ZrCp(NMe2)3 adsorbed on α-cristobalite SiO2(101) with 4.9 single silanols per nm², non-dissociative adsorption, θ = 0.61 nm⁻²
functional: HSE06-D3//r2SCAN+rVV10
remark: the same calculation in r2SCAN+rVV10 missed its lab check; at best metastable, as a reacted form is lower in r2SCAN+rVV10
Ead (negative values indicate attraction to the surface): -1.17 eV

Si(100)-(2×1) with one OH and one H on each dimer (OH all on the same side of the row) and adsorbed CHF3, non-dissociative adsorption, θ = 0.85 nm⁻²
functional: rev-vdW-DF2//r2SCAN+rVV10
remark: not checked against measurements
Ead (negative values indicate attraction to the surface): -0.26 eV

Zn(acac)2 on α-Al2O3(0001) bearing 15.3 nm⁻² bridging OH, non-dissociative adsorption, θ = 0.73 nm⁻²
functional: r2SCAN+rVV10
remark: not checked against measurements
Ead (negative values indicate attraction to the surface): -2.01 eV